formula & functional & remark & result \\
\hline
amorphous Ge31Se52Te17 & r²SCAN+rVV10 & a learned potential made the glass; this method failed its lab check; its conductivities tend to be low & Allen-Feldman thermal conductivity (100 K) 0.125 W/(m K); Allen-Feldman thermal conductivity (150 K) 0.133 W/(m K); Allen-Feldman thermal conductivity (200 K) 0.136 W/(m K); Allen-Feldman thermal conductivity (250 K) 0.138 W/(m K); Allen-Feldman thermal conductivity (400 K) 0.140 W/(m K); Allen-Feldman thermal conductivity (500 K) 0.141 W/(m K) \\
amorphous 48TiO$_{2}$–29ZrO$_{2}$–23SiO$_{2}$ (mol%) & r²SCAN+rVV10 & a learned potential made the glass; this method failed its lab check; its conductivities tend to be low & Allen-Feldman thermal conductivity (100 K) 0.447 W/(m K); Allen-Feldman thermal conductivity (150 K) 0.635 W/(m K); Allen-Feldman thermal conductivity (200 K) 0.770 W/(m K); Allen-Feldman thermal conductivity (250 K) 0.869 W/(m K); Allen-Feldman thermal conductivity (400 K) 1.04 W/(m K); Allen-Feldman thermal conductivity (500 K) 1.09 W/(m K) \\
a-Ge$_{27}$Si$_{24}$Se$_{26}$Te$_{23}$ & r²SCAN+rVV10 & a learned potential made the glass; this method failed its lab check; its conductivities tend to be low & Allen-Feldman thermal conductivity (100 K) 0.147 W/(m K); Allen-Feldman thermal conductivity (150 K) 0.157 W/(m K); Allen-Feldman thermal conductivity (200 K) 0.162 W/(m K); Allen-Feldman thermal conductivity (250 K) 0.164 W/(m K); Allen-Feldman thermal conductivity (400 K) 0.167 W/(m K); Allen-Feldman thermal conductivity (500 K) 0.168 W/(m K) \\
amorphous 87.6ZnO–12.4In$_{2}$O$_{3}$ (mol%) & r²SCAN+rVV10 & a learned potential made the glass; this method failed its lab check; its conductivities tend to be low & Allen-Feldman thermal conductivity (600 K) 0.835 W/(m K) \\
amorphous 80Al$_{2}$O$_{3}$–20La$_{2}$O$_{3}$ (mol%) & r²SCAN+rVV10 & a learned potential made the glass; this method failed its lab check; its conductivities tend to be low & Allen-Feldman thermal conductivity (600 K) 1.26 W/(m K) \\
amorphous 81SnO$_{2}$–10.7Al$_{2}$O$_{3}$–8.3In$_{2}$O$_{3}$ (mol%) & r²SCAN+rVV10 & a learned potential made the glass; this method failed its lab check; its conductivities tend to be low & Allen-Feldman thermal conductivity (100 K) 0.417 W/(m K); Allen-Feldman thermal conductivity (150 K) 0.566 W/(m K); Allen-Feldman thermal conductivity (200 K) 0.673 W/(m K); Allen-Feldman thermal conductivity (250 K) 0.750 W/(m K); Allen-Feldman thermal conductivity (400 K) 0.874 W/(m K); Allen-Feldman thermal conductivity (500 K) 0.912 W/(m K) \\
amorphous 71.8SnO$_{2}$–10.6Ga$_{2}$O$_{3}$–7.1In$_{2}$O$_{3}$–10.6ZnO (mol%) & r²SCAN+rVV10 & a learned potential made the glass; this method failed its lab check; its conductivities tend to be low & Allen-Feldman thermal conductivity (600 K) 0.944 W/(m K) \\
a-Ge$_{21}$In$_{20}$P$_{12}$Se$_{47}$ & r²SCAN+rVV10 & a learned potential made the glass; this method failed its lab check; its conductivities tend to be low & Allen-Feldman thermal conductivity (600 K) 0.210 W/(m K) \\
amorphous 81HfO$_{2}$–10SiO$_{2}$–9ZrO$_{2}$ (mol%) & r²SCAN+rVV10 & a learned potential made the glass; this method failed its lab check; its conductivities tend to be low & Allen-Feldman thermal conductivity (600 K) 0.974 W/(m K) \\
a-As$_{14}$Ge$_{11}$Se$_{48}$Te$_{27}$ & r²SCAN+rVV10 & a learned potential made the glass; this method failed its lab check; its conductivities tend to be low & Allen-Feldman thermal conductivity (100 K) 0.117 W/(m K); Allen-Feldman thermal conductivity (150 K) 0.121 W/(m K); Allen-Feldman thermal conductivity (200 K) 0.123 W/(m K); Allen-Feldman thermal conductivity (250 K) 0.124 W/(m K); Allen-Feldman thermal conductivity (400 K) 0.125 W/(m K); Allen-Feldman thermal conductivity (500 K) 0.125 W/(m K) \\
amorphous Zr92La8 oxide & r²SCAN+rVV10 & a learned potential made the glass; this method failed its lab check; its conductivities tend to be low & Allen-Feldman thermal conductivity (100 K) 0.479 W/(m K); Allen-Feldman thermal conductivity (150 K) 0.685 W/(m K); Allen-Feldman thermal conductivity (200 K) 0.831 W/(m K); Allen-Feldman thermal conductivity (250 K) 0.932 W/(m K); Allen-Feldman thermal conductivity (400 K) 1.09 W/(m K); Allen-Feldman thermal conductivity (500 K) 1.13 W/(m K) \\
a-Ge$_{28}$S$_{52}$Se$_{20}$ & r²SCAN+rVV10 & a learned potential made the glass; this method failed its lab check; its conductivities tend to be low & Allen-Feldman thermal conductivity (100 K) 0.143 W/(m K); Allen-Feldman thermal conductivity (150 K) 0.158 W/(m K); Allen-Feldman thermal conductivity (200 K) 0.165 W/(m K); Allen-Feldman thermal conductivity (250 K) 0.170 W/(m K); Allen-Feldman thermal conductivity (400 K) 0.176 W/(m K); Allen-Feldman thermal conductivity (500 K) 0.177 W/(m K) \\